{"compound": "amorphous InGaZnO4", "system": "In atom (bonded to 6 O; 2.59 Å from the defect) at interstitial H (charge +1; as a hydroxyl; nearest metals Ga at 2.3 Å, In at 2.6 Å, Ga at 2.6 Å, Zn at 2.7 Å and Ga at 2.9 Å)", "method": "LAK on r²SCAN geometries", "remark": "such values missed their lab check, which had only other elements; a learned potential made the glass", "¹¹⁵In C_Q [MHz]": 171}